Calculated properties

| compound | case | theory | remark | quadrupole coupling eQVzz/h of ⁷⁵As [MHz] | field-gradient asymmetry η |
|---|---|---|---|---|---|
| GaAs | complex of a Ga monovacancy and Sn on the Ga site, charge -1, spin 1/2, about C1 symmetry, nucleus: As with 3 Ga at 2.45 to 2.46 Å, with the most spin | HSE06 | probably depends on the cell's size; sensitive to the k-mesh; rough, as it's sensitive to the k-mesh | 89.1 | 0.06 |